DFT results

H_i in a-In-Si-O (In:Si = 5:1) (mean over sites) was studied in HISS (remark: a learned potential made the glass; not checked against measurements), where its lowest single-hop barrier (charge +1, the proton moves to another O) equals 0.77 eV.

Within HSE06 on r2SCAN geometries, an O atom (bonded to 1 In, 1 Ga and 1 Zn; 2.67 Å from the defect) at an O vacancy holding two H (charge +2; as one H on metal and a hydroxyl; the missing O was bonded to 2 Ga and 1 Zn; nearest metals Ga at 1.7 Å, Zn at 2.1 Å, Ga at 2.9 Å, Ga at 3.1 Å and Zn at 3.3 Å) in amorphous In-Ga-Zn oxide (In:Ga:Zn = 1:2:1) (remark: such values missed their lab check; a learned potential made the glass; includes a lasting rearrangement of the glass) is found to have a quadrupole coupling C_Q of ¹⁷O of 5.88 MHz.

Within HSE06-D3(BJ)//r2SCAN+rVV10, the etch reaction PbF2(s) + 2 HBr(g) → PbBr2(g) + 2 HF(g) of bulk crystalline PbF2 [Fm-3m] (remark: only r2SCAN+rVV10 has a lab check's verdict) is found to have an overall reaction energy per atom removed of 1.01 eV.

Within optB88-vdW//rev-vdW-DF2, MoOI3 on Si-terminated Mo5Si3(110) (remark: the same calculation in rev-vdW-DF2 missed its lab check) is found to have an adsorption energy (negative if bound) of -3.96 eV and a formation energy (against Mo(s), HI(g), H2O(g) and H2(g)) of -5.03 eV.

Within r2SCAN molecular dynamics, the recoil ejection of F from the surface of pristine Ge(100) in the p(2×2) buckled-dimer reconstruction after an uptake of 7.8 F atoms nm⁻² (kick along the outward normal to the F atom, which has 1 F-Ge bond to the surface and is outermost, 1.28 nm² cell at 0 K, one trajectory after a recoil of 5.425 eV) is found to have a rise of the F (at 7.7 fs) of 0.53 Å, a rise of the F (at 17.56 fs) of 1.06 Å, a rise of the F (at 31.03 fs) of 1.58 Å, a rise of the F (at 45.42 fs) of 2.02 Å and a rise of the F (at 64.99 fs) of 2.52 Å.

solid Cr(C9H21OSi)4 (C9H21OSi has SMILES CC(C)(C)[Si](C)([O-])C(C)(C)C) (molecular crystal, space group C2/c, 2 formula units per primitive cell, an ordered model of a disordered crystal) was studied in r2SCAN-D4//rev-vdW-DF2 (remark: the same calculation in rev-vdW-DF2 missed its lab check on differences between like compounds), where its static sublimation energy (no vibrations) equals 159.4 kJ/mol, its sublimation enthalpy at 298 K (estimated as the static energy minus 2RT) equals 154.5 kJ/mol and its D4 dispersion part of the static sublimation energy equals 126.7 kJ/mol.

Within ωB97M-V/SMD//B3LYP-D4, Si-N bond breaking at Si(NH2)2-NH of the Si(NH2)2NH(SiH2NH)3 ring, a model cluster for silicon nitride, by HF in the presence of H3O⁺ in water (3 further explicit waters, etchant at 1 mol/L, its parts already together, an alternative to the lowest path found, associative path) (remark: this method missed its lab check; the vibrations don't confirm a saddle; ωB97M-V's Si-N barriers are far below those from measured etch rates) is found to have a Gibbs energy barrier at 25 °C (largest rise from the reactants or any minimum reached first) of 60.1 kJ/mol.

An O atom (bonded to 2 Ga and 1 Zn; 3.95 Å from the defect) at interstitial H (charge -1; as H on metal; nearest metals Ga at 1.5 Å, Zn at 2.1 Å, Ga at 2.5 Å, Ga at 2.8 Å and Ga at 2.9 Å) in amorphous Ga-Zn mixed oxide with a molar Ga-to-Zn ratio of 5:1 was studied in HSE06 on r2SCAN geometries (remark: such values missed their lab check; a learned potential made the glass; usually not the lowest form at this charge), where its quadrupole coupling C_Q of ¹⁷O equals 5.88 MHz.

Within ωB97X-D3(BJ), the gas-phase proton-transfer reaction Ta(CH3O)4(OH) + H2O → Ta(CH3O)3(OH)2 + CH3OH is found to have a reaction entropy at 298 K and 1 bar of 21.2 J/(mol K) and a zero-point contribution to the reaction enthalpy of 4.1 kJ/mol.

Within r2SCAN+rVV10, a shorted capacitor of wurtzite AlN (0001) between Ru(0001) electrodes (8 cation planes thick, hcp Ru strained to fit the film, abrupt single-domain model, with 2/3 N added for each outermost cation at its top interface, polarized toward the top interface) (remark: not checked against measurements) is found to have an out-of-plane zero-field polarization of the structure in the film's middle (counted from the layered hexagonal structure) of 134.8 μC/cm², an electric displacement field in the film's middle of 134.6 μC/cm², an out-of-plane strain in the film's middle (relative to the bulk at the same in-plane lattice) of -0.1 % and a mean out-of-plane polar cation-anion offset in the bulk of 0.59 Å.

Ti-for-Zr substitution in amorphous Ru50Zr50 (mean over sites) was studied in r2SCAN (remark: not checked against measurements; a learned potential made the glass; only 1 site gave a value; sites were chosen for an easy hop of the host's atom), where its binding energy to a neighbouring Zr vacancy (positive if they attract) equals -0.18 eV and its barrier to hop into a neighbouring Zr vacancy equals 0.39 eV.

polar orthorhombic (Pca21) ZrO2 with La on 6.25% of the cation sites and compensating vacancies on 1.56% of the O sites ((111) film at +1% biaxial strain, one quasi-random Zr30La2O63 cell, uniform polarization reversal through the tetragonal structure) was studied in HSE06 on r2SCAN+rVV10 geometries (remark: the tetragonal structure is distorted), where its calculated band gap (at the transition state) equals 4.90 eV.

a c-HfO2 (100) slab in vacuum (Fm-3m, 6 cation layers) (with 1 H2O taken up on each face per 25 Å² cell) was studied in r2SCAN+rVV10 (remark: not checked against measurements; the film left that phase as it relaxed, and what it became depends on the search), where its excess stress per face along the cell's 5.04 Å edge (positive if tensile) equals -0.04 N/m, its excess stress per face perpendicular to the cell's 5.04 Å edge (positive if tensile) equals 0.71 N/m and its magnitude of the shear excess stress per face along the cell's 5.04 Å edge equals 2.29 N/m.

Within HISS, a carbon atom occupying an oxygen lattice site (CO) in A-lanthana (net spin 1 μB at charge +1 and 2 μB at charge 0, in a metastable form at charge +1) (remark: one charge is never the lowest (negative U); a lower electronic state was found; such values missed their lab check) is found to have a relaxation energy (charge +1, from the geometry of charge 0) of 0.81 eV, a Huang Rhys factor (charge +1, from the geometry of charge 0) of 26, an effective phonon energy (charge +1, along the +1/0 configuration coordinate) of 24 meV, a relaxation energy (charge 0, from the geometry of charge +1) of 0.83 eV, a Huang Rhys factor (charge 0, from the geometry of charge +1) of 26 and an effective phonon energy (charge 0, along the +1/0 configuration coordinate) of 25 meV.

an extra Rh atom in amorphous Al3O3N (Fermi level at mid-gap) was studied in r2SCAN+rVV10 on r2SCAN geometries (remark: not checked against measurements; a learned potential made the glass), where its most stable charge state equals 1 e.

Within r2SCAN with HSE06 band edges + a polaron self-interaction correction, a beryllium atom occupying a zirconium lattice site (BeZr) in tetragonal ZrSiO4 (zirconium silicate) [#141] (remark: the host's gap may be too narrow; the carriers probably lie mostly on the host's atoms) is found to have a transition level above valence band (-1/-2) of 1.91 eV and a transition level below conduction band (-1/-2) of 4.54 eV.

Within LDA on rescaled PBEsol geometries, the [11-2]-oriented open step on the titanium-terminated (111) face of cubic TiN (titanium nitride) [#225] (unreconstructed, one layer high, from the vicinal (375) surface with terraces 7.4 Å wide, second lowest-energy edge termination in PBEsol at midway chemical potentials, whose least coordinated atom is Ti with 2 neighbours, stoichiometric) (remark: the same calculation in r2SCAN+rVV10 missed its lab check; the unreconstructed terrace may be unstable against steps) is found to have a step formation energy per period of 772 meV and a step formation energy per length of 150.8 meV/Å.

the aqueous cleavage of the Si-Ge bond of SiH2(GeH3)-GeH3 (a cluster model of SiGe) by water (2 further explicit waters, in pure water, direct path with no adduct) was studied in ωB97M-V/SMD//B3LYP-D4 (remark: this method missed its lab check), where its Gibbs energy of the reactant complex relative to the separated reactants (25 °C) equals 19.4 kJ/mol, its Gibbs energy of the intermediate relative to the separated reactants (with the bond broken and a new group on the center, 25 °C) equals 108.4 kJ/mol and its Gibbs energy of the product complex relative to the separated reactants (25 °C) equals -31.6 kJ/mol.

interstitial H near the interface of amorphous Al2O3 on ZnO(11-20) (0.8 Å into the ZnO from interface 1, bonded to 1 O at charge +1, bonded to 2 Zn at charge -1) was studied in HSE06 (remark: one site in one model; one charge is only metastable; not converged with the cell's size; its depth differs with its charge; this method missed its lab check), where its transition level above valence band of amorphous Al2O3 (+1/-1) equals 2.98 eV and its transition level below conduction band of amorphous Al2O3 (+1/-1) equals 2.46 eV.

CF2CCHCCF adsorbed on Al/Cu-terminated θ-CuAl2(101) was studied in r2SCAN+rVV10//rev-vdW-DF2 (remark: the same calculation in rev-vdW-DF2 missed its lab check), where its adsorption energy (negative if bound) equals -4.16 eV and its formation energy (against HF(g), CH4(g) and H2(g)) equals 9.69 eV.

the transition state in the aqueous cleavage of the Ti-O bond of Ti(OH)3-OTi(OH)3 (a cluster model of TiO2) by acid hydrolysis with H3O⁺ (4 further explicit waters, etchant at 1 mol/L, hydrolysis; at this point: Ti-O breaks) was studied in ωB97M-V/SMD//B3LYP-D4, where its Ti-O Wiberg bond order (bond to the leaving group) equals 0.04, its intrinsic atomic orbital charge on the central Ti equals 1.41 e and its intrinsic atomic orbital charge on the leaving O equals -0.75 e.

Within PBEsol on HSE06 geometries, a carbon vacancy defect adjacent to a phosphorus atom occupying a silicon lattice site (VC–PSi) in 3C-silicon carbide (3C polytype, charge 0, spin 1/2, about Cs symmetry, nucleus: Si with 3 C at 1.87 to 1.89 Å, with the most spin) (remark: another electronic state than HSE06's) is found to have a net spin on the atom (in its Voronoi cell) of 0.086 electrons.

Within HSE06, an indium atom occupying an aluminum lattice site (InAl) in alpha-aluminum oxide [#167] (in its lowest form at each charge) (remark: the supercell may bias an open shell's anisotropy; not checked against measurements) is found to have a slope of the formation energy with tensile biaxial strain in the (001) plane (charge +1, Fermi level at the valence band top) of -247 meV/%, a slope of the formation energy with tensile strain under uniaxial stress along [100] (charge +1, Fermi level at the valence band top, minimum over orientations) of -99 meV/% and a slope of the formation energy with tensile strain under uniaxial stress along [100] (charge +1, Fermi level at the valence band top, maximum over orientations) of -81 meV/%.

Within ωB97X-D3(BJ), the reactant complex of the gas-phase reaction Hf(CH3O)3Cp + SiH(OSiH3)3 → Hf(Si(OSiH3)3)(CH3O)3 + CpH (singlet; second reactant: a molecular model of a hydride; surface modeled: silica) is found to have a Hf-C distance (bond that the reaction breaks) of 2.49 Å, a Hf-C Mayer bond order (bond that the reaction breaks) of 1.74, a H-Si distance (bond that the reaction breaks) of 1.47 Å, a H-Si Mayer bond order (bond that the reaction breaks) of 0.97, a Hf-Si distance (bond that the reaction forms) of 3.41 Å and a Hf-Si Mayer bond order (bond that the reaction forms) of 0.02.

Within r2SCAN+rVV10, (C_Te–V_Te) pair, both in one Te plane, in free-standing trigonal-prismatic (2H) monolayer MoTe2 (remark: a lower bound, as the guest's own compounds aren't counted; not checked against measurements) is found to have a formation energy when neutral (Mo-rich, with C from graphite) of 4.38 eV and a formation energy when neutral (Te-rich, with C from graphite) of 5.04 eV.

Zn substituting for Al near the a-Al2O3/a-In3GaZn2O8 interface (0.3 Å into the amorphous In3GaZn2O8 from interface 1, at a site bonded to 5 O, Fermi level at the VBM of amorphous In3GaZn2O8, against hcp Zn and fcc Al) was studied in HSE06 (remark: one site in one model; a hybrid's energy for a metal is a doubtful reference; not checked against measurements), where its formation energy (charge 0) equals 5.72 eV and its formation energy (charge -1) equals 6.75 eV.

gaseous Mo(HCOO)I3 was studied in ωB97M-V//ωB97X-D3(BJ) (remark: the singlet is spin-contaminated, so the true gap may be twice this), where its energy of the singlet relative to the triplet equals 35.1 kJ/mol.

Interstitial nitrogen adjacent to a substitutional tin impurity (N_i–Sn_Si) in diamond cubic silicon (net spin 1 μB at charge 0 and 0 μB at charge -1, in a metastable form at charge 0) was studied in DD-r2SCAN (remark: such values missed their lab check), where its relaxation energy (charge 0, from the geometry of charge -1) equals 0.23 eV, its Huang Rhys factor (charge 0, from the geometry of charge -1) equals 12, its effective phonon energy (charge 0, along the 0/-1 configuration coordinate) equals 19 meV, its relaxation energy (charge -1, from the geometry of charge 0) equals 0.17 eV, its Huang Rhys factor (charge -1, from the geometry of charge 0) equals 9.2 and its effective phonon energy (charge -1, along the 0/-1 configuration coordinate) equals 19 meV.

Within LAK on r2SCAN geometries, a Ga atom (bonded to 4 O; 3.91 Å from the defect) at an O vacancy holding one H (charge +1; as H on metal; the missing O was bonded to 3 In; nearest metals In at 2.2 Å, In at 2.5 Å, In at 2.6 Å, In at 2.8 Å and Ga at 3.0 Å) in amorphous In-Ga mixed oxide with a molar In-to-Ga ratio of 3:1 (remark: such values missed their lab check; a learned potential made the glass) is found to have a quadrupole coupling C_Q of ⁷¹Ga of 12.1 MHz.

Interstitial Pt in zinc-blende GaP [F-43m] (with the pure elements as reservoirs) was studied in rev-vdW-DF2 with HSE06 band edges (remark: a lower state may be missing; not checked against measurements), where its formation energy with Fermi level in mid gap equals 2.11 eV and its most stable charge with Fermi level in mid gap equals 0.00 e.

Pd on Nb's site in Nb4N3 [I4/mmm] (the lowest of the inequivalent sites) was studied in optB86b-vdW on r2SCAN geometries (remark: not checked against measurements), where its solution energy (against bulk Pd and bulk Nb) equals 2.66 eV.

Within PBEsol ΔSCF on HSE06 geometries, an O atom (bonded to 3 Al at 1.74 to 1.84 Å; 2.1 Å from the defect's centre; 1.8 Å into the amorphous Al2O3 from the interface) at an O vacancy (charge 0; 0.5 Å into the amorphous Al2O3 from the interface) in a stack of amorphous Al2O3 on amorphous SiO2 (remark: atoms' shifts narrowly missed their lab check; one small model of the interface) is found to have a core-level O 1s binding-energy shift (relative to the same atom without the defect) of -0.34 eV, an initial-state part of the O 1s shift (relative to the same atom without the defect) of -0.17 eV and a final-state (screening) part of the O 1s shift (relative to the same atom without the defect) of -0.17 eV.